Crystal, Space group, Method, Remark, Formation energy from the elements [eV per atom]
Si13C, "Imm2, #44", MACE-MPA-0 (machine-learned potential), -, 0.11
PtNi3, "I4/mmm, #139", HSE, doubtful: it includes the strain energy of another functional's geometry, -0.22
HfTaSe2Te2, "Cm, #8", PET-OMat-S (machine-learned potential), doubtful: it includes the strain energy of another functional's geometry, -0.79
Pt2PdNi5, R3m, r²SCAN, doubtful: it includes the strain energy of another functional's geometry, 0.00
PtSbAs, "P21/c, #14", TM, doubtful: it includes the strain energy of another functional's geometry, -0.44
ordered MoS0.5Te1.5, "Pmn21, #31", rev-vdW-DF2, doubtful: it includes the strain energy of another functional's geometry, -0.42
CaYO2Cl, "C2/m, #12", HSE, -, -3.22
La3MnInS7, "P63, #173", MACE-MPA-0 (machine-learned potential), not the ground state, -1.61